| compound | system | theory | remark | result |
|---|---|---|---|---|
| interstitial H atom near the interface of a HfO$_2$ layer on Ge(001) | interface 1 (upper (001) face of Ge, against HfO$_2$), 7.0 Å deep in Ge, 2 bonded Ge neighbours when charged +1, 1 when charged -1 | r2SCAN meta-GGA | one site in one model; a metastable level in HSE06; the same calculation in HSE06 missed its lab check | (0/-1) charge transition level above the Ge VBM 0.07 eV |
| interstitial O atom near the interface of a GeO$_2$ layer on Ge(001) | 1.2 Å into Ge, measured from interface 1, 2 Ge bonds (q = 0), 2 Ge bonds (q = -2) | HISS | one site in one model; one charge is only metastable; its rebonding leaves an atom further out short of a bond; not converged with the cell's size; its depth differs with its charge; the same calculation in HSE06 missed its lab check | (0/-1) charge transition level above the Ge VBM 2.05 eV; (0/-2) charge transition level above the Ge VBM 1.41 eV |